Simulation summary

r2SCAN + transition-state theory with r2SCAN vibrations predicts that V_Mo–V_Si complex in tetragonal molybdenum disilicide (space group I4/mmm) (remark: this method missed its lab check on diffusion in compounds; a lower path may exist; uses lower magnetic states in which it wasn't relaxed) has a log10 of the defect diffusion coefficient along the c axis in cm²/s at 300 °C of -42.3.